DFT results

When orthorhombic Ba$_4$GdSbO$_8$ in Cmmm is calculated with r2SCAN meta-GGA, the magnetic moment at the Gd site is 6.82 μB. We ran r²SCAN+U on monoclinic NaCa$_2$PuO$_6$ in P2$_1$/c and found that its magnetic moment at the Pu site is 1.23 μB. When monoclinic Mn$_5$VO$_{12}$ in C2/m is calculated with r²SCAN+U+rVV10, the magnetic moment at the V site is 0.81 μB. When trigonal YbTc$_2$O$_8$ in P$\bar{3}$m1 is calculated with r²SCAN+rVV10, the magnetic moment at the Yb site is 0.40 μB and the magnetic moment at the Tc site is -0.08 μB. We ran r2SCAN meta-GGA on PbPuO4 in Pbcm and found that its magnetic moment at the Pu site is 1.86 μB. When Ca2Mg2Ni15 in R-3m is calculated with r2SCAN meta-GGA, the magnetic moment at the Ca site is -0.05 μB. When rhombohedral Ag$_6$TeF$_{12}$ in R$\bar{3}$ is calculated with r2SCAN meta-GGA, the magnetic moment at the Ag site is 0.21 μB. We ran r²SCAN+rVV10 on monoclinic PaS$_2$Br$_2$ in C2/m and found that its magnetic moment at the Pa site is 0.88 μB. We ran r2SCAN meta-GGA on cubic MoNi$_4$Rh in F$\bar{4}$3m and found that its magnetic moment at the Mo site is -0.04 μB, its magnetic moment at the Ni site is 0.41 μB and its magnetic moment at the Rh site is 0.24 μB. We ran r2SCAN meta-GGA on monoclinic CaPu(PO$_4$)$_2$ in C2/m and found that its magnetic moment at the Pu site is 3.56 μB. We ran r²SCAN+U on Br2 Cl4 K2 U1 in C2/m, #12 and found that its magnetic moment at the U site is 1.87 μB. When tetragonal Y$_5$Rh$_4$Ir in P4/mmm is calculated with r2SCAN meta-GGA, the magnetic moment at the Ir site is 0.21 μB. We ran r2SCAN meta-GGA on Ag3Bi3NpS8 in R-3m and found that its magnetic moment at the Np site is 2.96 μB. We ran r2SCAN meta-GGA on tetragonal GdCmV$_2$O$_8$ in I$\bar{4}$m2 and found that its magnetic moment at the Gd site is 6.88 μB and its magnetic moment per Cm site is -6.43 μB. When monoclinic Ag$_3$ReI$_2$Cl$_6$ in C2/m is calculated with r²SCAN+rVV10, the magnetic moment at the Re site is 1.45 μB and the magnetic moment at the I site is -0.05 μB. We ran r2SCAN meta-GGA on tetragonal Rb$_3$AmF$_8$ in I4/mmm and found that its magnetic moment at the Am site is 3.81 μB. When trigonal TlCu(SO$_4$)$_2$ in P$\bar{3}$ is calculated with r²SCAN+U, the magnetic moment at the Cu site is 1.02 μB. We ran r2SCAN meta-GGA on orthorhombic V$_5$Cr$_6$Mn in Cmmm and found that its magnetic moment at the Mn site is -2.91 μB. When orthorhombic Sc$_6$FeP$_2$ in Pmc2$_1$ is calculated with r2SCAN meta-GGA, the magnetic moment at the Fe site is -2.12 μB. When rhombohedral Sr$_2$AgSi in R3m is calculated with r²SCAN+rVV10, the magnetic moment at the Si site is 0.06 μB. When monoclinic BaYbFe$_4$O$_7$ in P2$_1$ is calculated with r²SCAN+U, the magnetic moment at the Yb site is 0.79 μB. We ran r2SCAN meta-GGA on Sr3Ce2PaN6 in C2/m and found that its magnetic moment at the Ce site is 0.47 μB. We ran r2SCAN meta-GGA on hexagonal YHg$_2$ in P6/mmm and found that its magnetic moment at the Y site is 0.14 μB. When tetragonal ScNbGe in P4/nmm is calculated with r2SCAN meta-GGA, the magnetic moment at the Sc site is 0.27 μB and the magnetic moment at the Nb site is 0.09 μB. We ran r²SCAN+U on trigonal Ba$_6$ZnMn$_2$Cl$_6$F$_{12}$ in P$\bar{3}$ and found that its magnetic moment at the Mn site is 4.26 μB. We ran r2SCAN meta-GGA on rhombohedral La$_2$ZrFe$_9$ in R$\bar{3}$m and found that its magnetic moment at the La site is -0.38 μB and its magnetic moment at the Zr site is -0.75 μB. When cubic Sr$_4$NiRh$_3$O$_{12}$ in Im$\bar{3}$m is calculated with r²SCAN+U, the magnetic moment at the Ni site is 1.70 μB and the magnetic moment at the Rh site is 1.02 μB. We ran r2SCAN meta-GGA on trigonal Cr$_5$Te$_6$ in P$\bar{3}$1c and found that its magnetic moment at the Te site is -0.19 μB. We ran r2SCAN meta-GGA on hexagonal Y$_6$NiGa$_2$ in P$\bar{6}$2m and found that its magnetic moment at the Ni site is 0.12 μB and its magnetic moment at the Ga site is -0.11 μB. We ran r²SCAN+rVV10 on monoclinic Tl$_2$CeBiSe$_4$ in P2/m and found that its magnetic moment at the Ce site is 1.01 μB. When orthorhombic Ca$_2$Ni$_9$Ga in Cmmm is calculated with r2SCAN meta-GGA, the magnetic moment at the Ca site is -0.03 μB. When Na2CrTi2Te6 in P-1 is calculated with r²SCAN+rVV10, the magnetic moment at the Cr site is 3.13 μB and the magnetic moment at the Ti site is 0.55 μB.